Simulation summary

Calculations on the reaction Hf* + NMe3(g) → Hf(NMe3)* at a top Hf atom (originally bonded to 6 F; already out on the surface, 6.3 Å from its lattice site) on fluorinated monoclinic HfO2(-111) surface at a F coverage of 18.3 nm⁻² (1.31 nm² supercell with the surface rebuilt) with rev-vdW-DF2//r2SCAN+rVV10 (remark: not checked against measurements; the surface has many rebuilt forms, and lower ones may exist; the surface is metastable, as it has a lower form) yield an energy change on ligand uptake of -1.62 eV.